DFT results

HfV2C2 [C2/m], ordered variant in C2/m / RPA@r2SCAN / ΔE relative to the Immm configuration: 135.9 meV per atom
Ni5Ag2Sb [I4/mmm] / r²SCAN / K_0: 164 GPa